Computed values

Calculations on the Pt4In(001) surface in Imma, #74 (13.9 Å thick) with HISS yield a calculated bandgap of 0.00 eV.